Computed values

rutile-phase TiO2 with 7 substitutional Sn on the Ti sublattice per 8-formula-unit supercell (one quasi-random cell, stress-free, space group Immm) was studied in r2SCAN+rVV10 (remark: not checked against measurements), where its O contribution to the valence band maximum equals 1, its tin character of the conduction-band-edge states equals 0.51 and its oxygen character of the conduction-band-edge states equals 0.46. SiFCH3 on the (111) surface of iridium was studied in RPBE//rev-vdW-DF2 (remark: the same calculation in rev-vdW-DF2 missed its lab check), where its E_form using CH4, SiH4, HF and H2 gases as references equals -2.08 eV.